Calculations on a (001) slab of VW5Mo6 intermetallic [Immm, no. 71] (19.9 Å film) with HISS (remark: doubtful) yield a density of states N(E) averaged over approximately EF ± 0.2 eV of 0.427 states/eV per atom.